First-principles data

Ba2BrGaO3 (P4/nmm, No. 129) was studied in PBEsol, where its computed band gap equals 1.8 eV. F6He2SrTi (Fm-3m, No. 225) was studied in r2SCAN0, where its computed min. direct gap equals 8.337 eV. B2NiPd (Pmn2_1, No. 31) was studied in PET-OMat-S (machine-learned potential), where its Voigt–Reuss–Hill shear modulus equals 60.36 GPa, its Young's modulus (Voigt–Reuss–Hill average) equals 165.7 GPa, its νH equals 0.372, its aggregate compressional wave velocity VP equals 5.982 km s⁻¹, its isotropic aggregate VS equals 2.696 km s⁻¹ and its θD from the mean sound velocity equals 429.9 K. IrLaPt (Imma, No. 74) was studied in optB88-vdW, where its formation energy from the elements equals -0.9 eV atom⁻¹. MoO6V3 (R3, No. 146) was studied in r2SCAN (remark: doubtful), where its lowest zone-center optical phonon frequency (negative if imaginary) equals -209.6 cm^-1. Br2Mg (R-3m, No. 166) was studied in PET-MAD-S 1.6+D3(BJ) (machine-learned potential), where its volume equals 26 Å³ per atom. Within HISS, FeB-type GeZr is found to have a computed band gap of 0.0 eV. Measurements on it find a band gap of 0 eV (metallic, no gap). AsBa3N (P6_3/mmc, No. 194) was studied in HSE06, where its density equals 5.437 g/cm3, its average nearest-neighbor distance equals 2.845 Å, its unit cell dimension a equals 7.343 Å, its length of lattice vector c equals 6.553 Å and its As-site bond length averaged over the 12 nearest neighbours equals 3.801 Å. InSb3SeTe5 (R3m, No. 160) was studied in sX-LDA, where its computed band gap equals 0.2 eV. Within HSE06, BeTe2Zn (R3m, No. 160) (+2.4% biaxial strain in the (0001) plane) is found to have a computed min. direct gap of 2.744 eV. Within HSE06, Al6Pt4RhRu (I4/mmm, No. 139) (remark: doubtful: the cell and its end members may not have kept one structure) is found to have a mixing enthalpy with respect to P4/mmm RhPt2Al3 and P4/mmm RuPt2Al3 of -1.099 meV/atom. Cu4LiNb (F-43m, No. 216) was studied in HSE06, where its bulk modulus equals 119 GPa. Within r2SCAN, Co2LaPb2Zr (P-3m1, No. 164) (remark: without LO-TO splitting) is found to have a highest-frequency Γ mode without LO–TO splitting of 207 cm^-1. Within PBEsol, AuO4P (C2/c, No. 15) is found to have a static dielectric constant of 6. Within r2SCAN, YGaN2 (P-4m2) (+1% uniaxial strain along [100], other dimensions held) is found to have an elastic strain energy of 0.961 meV/atom and a σ_uniaxial (tensile > 0) of 2.274 GPa. Within PBEsol, O12Tl6W (R-3, No. 148) (on the lattice of La6WO12) (remark: doubtful: the gap is so narrow that the bands may be crossed or inverted) is found to have a computed band gap of 0.0 eV. Within PET-OMat-S+D3(BJ) (machine-learned potential), InSiTe2S (C2) is found to have a volume of 28 Å³ per atom. MgZr2C (P63/mmc) was studied in HSE06 (remark: doubtful: it includes the strain energy of another functional's geometry), where its formation energy from the elements equals -0.6 eV atom⁻¹. OY3 (R-3c, No. 167) was studied in r2SCAN, where its unit cell dimension a equals 6.198 Å, its length of lattice vector c equals 16.83 Å, its density equals 5.031 g/cm3 and its average nearest-neighbor distance equals 2.449 Å. CdO5SiSn (C2/c, No. 15) (at 4 GPa) was studied in M06-2X, where its computed min. direct gap equals 7.889 eV. Within PBEsol, AuCuTaZn (F-43m, No. 216) is found to have a volume of 15 Å³ per atom. Within PBEsol, Ag2HgGeTe4 (I-42m) (+1% biaxial strain in the (100) plane) is found to have an elastic strain energy of 0.818 meV/atom and a mean in-plane stress (negative in compression) of 0.417 GPa. ordered Mg0.75Hg0.25S (Cmmm, No. 65) was studied in evGW@r2SCAN, where its computed band gap equals 1.6 eV. Within r2SCAN, Ta5Cr (C2/m) (+2% uniaxial strain along [001]) is found to have a volume of 17 Å³ per atom. Ti2N2O (I4/mmm) was studied in MS1 (remark: doubtful), where its reciprocal of the direction-averaged inverse hole effective mass equals 0.528 mₑ. Within PBEsol, LuP2Ti2Zr (I4mm, No. 107) is found to have a density of 7.090 g/cm3, an average nearest-neighbor distance of 2.646 Å, a unit cell dimension a of 3.706 Å, a length of lattice vector c of 14.46 Å and a Lu-site bond length averaged over the 5 nearest neighbours of 2.739 Å. Ge2HfO8Pb (Cmmm, No. 65) was studied in LDA, where its reciprocal of the direction-averaged inverse hole effective mass equals 1.530 mₑ. CdScZr4 (Cmmm, No. 65) was studied in PET-MAD-S 1.6 (machine-learned potential), where its volume equals 23 Å³ per atom. Ti6Nb2VZn3 (Cmmm) (-1.2% biaxial strain in the (001) plane) was studied in HISS, where its computed band gap equals 0.0 eV. Au4Cu2Ni (I4/mmm, No. 139) was studied in vdW-DF-cx (remark: doubtful: it includes the strain energy of another functional's geometry), where its formation energy from the elements equals 0.0 eV atom⁻¹. Sb3Se2 (R-3m, No. 166) was studied in LDA, where its electronic DOS in a window of about ±0.2 eV centered on the Fermi energy equals 0.623 states/eV per atom. Within MEAM (force field), B2 CoTi (Pm-3m, No. 221) (+1% biaxial strain in the (110) plane) is found to have a lowest zone-center optical phonon frequency (negative if imaginary) of 296.4 cm^-1.